According to DFT (PBE), a mercury-on-copper substitution in stannite Cu2ZnGeSe4 in I-42m (substitution level 1/8) has a substitutional energy of 0.64 eV. According to DFT (PBE), an arsenic-on-nitrogen substitution in Cu3N in Pm-3m (substitution level 1/8) (remark: doubtful: it includes the strain energy of another functional's geometry) has a substitutional energy of 1.29 eV. According to DFT (PBEsol), a mercury-on-indium substitution in chalcopyrite CuInSe2 in I-42d (substitution level 1/8) has a substitutional energy of 0.89 eV. According to r2SCAN+rVV10, a bromine-on-tellurium substitution (3-fold site) in PbSb2Te4 in R-3m (substitution level 1/16) has a substitutional energy of -0.06 eV. According to DFT-LDA, a bromine-on-sulfur substitution in berndtite (SnS2) in P-3m1 (doped at 1 in 18, biaxially strained by +1.6% in the (0001) plane) (remark: doubtful: it includes the strain energy of another functional's geometry) has a substitutional energy of -0.27 eV. At the MACE-MPA-0 (machine-learned potential) level, Sb substituting for Si (site 3 of 3) in Sn2GeSi3N8 in Pm (1 in 6) shows a substitutional energy of 3.99 eV. At the r2SCAN+rVV10 level, a phosphorus-on-silicon substitution (site 3 of 4) in SnSi4C5 in R3m (substitution level 1/16) (remark: doubtful: it includes the strain energy of another functional's geometry) shows a substitutional energy of 1.99 eV. According to DFT (PBEsol), a germanium substitutional in 2H-Ag (substitution level 1/36) (remark: doubtful) has a substitutional energy of -0.06 eV. According to PET-MAD-S 1.6 (machine-learned potential), a tin-on-titanium substitution (site 2 of 2) in HfTi3N4 in R-3m (substitution level 1/12) has a substitutional energy of 6.32 eV. According to MACE-MPA-0+D3(BJ) (machine-learned potential), a phosphorus-on-sulfur substitution in Hg2STe in P-4m2 (doped at 1 in 8, biaxially strained by -0.5% in the (001) plane) has a substitutional energy of 0.97 eV. According to PET-OMat-S (machine-learned potential), a chlorine-on-nitrogen substitution (next to 4 Ta and 2 W) in TaWN2 in Pmm2 (substitution level 1/16) has a substitutional energy of 5.57 eV. At the DFT (PBE) level, Ga substituting for Co in CoAgAl4 in R-3m (1 in 4) (remark: doubtful) shows a substitutional energy of 0.82 eV.